HgZnS2 [R3m], neutral S vacancy (next to 1 Hg and 3 Zn), 28-atom cell, from the pure elements by TM (remark: doubtful: it includes the strain energy of another functional's geometry) => formation energy 1.93 eV
MoMnAs [F-43m], (110) surface, 5.9 Å film by r²SCAN+rVV10 (remark: doubtful) => work function 4.41 eV
Ba2Pt6GaAs [R-3m] by r2SCAN => lattice constant a 6.691 Å, lattice constant c 16.93 Å
FeCo₂Pt [P4mm, tetragonal] by PBEsol+DMFT => largest lasting moment of a d shell in the paramagnet 2.254 μB, largest instantaneous moment of a d shell 2.629 μB
Y₃RhNi(0 1 0) surface [P2₁/m, monoclinic], 5.9 Å thick by HSE06 => computed band gap 0.00 eV
HfTa₂N [P4/nmm, tetragonal], Mo_Hf defect, sublattice concentration 1/8 by r2SCAN => lattice constant a 3.264 Å, lattice constant c 11.24 Å, mean distance from the doped site to its 5 nearest neighbours 2.337 Å, change in volume per atom -0.941 %
Li₂TiF₆ [P3̄1m, trigonal], O_F defect, doped with 2.78% oxygen by HSE06 (remark: doubtful) => computed widest gap near the Fermi level 3.597 eV
Fe₂CoNi [Cm, monoclinic], neutral V_Fe defect (next to 9 Fe and 3 Ni), 36-atom supercell by r²SCAN+rVV10 => density of states within about 0.4 eV of the Fermi level 0.893 states/eV per atom, spin polarisation near the Fermi level -68.07 %, net spin moment of the cell 70.61 μB, largest spin moment on one atom 2.928 μB